At the MACE-MPA-0 (machine-learned potential) level, a sheet of ScSbSeTe2 (remark: without LO-TO splitting) shows a highest zone-center phonon of 232 cm-1.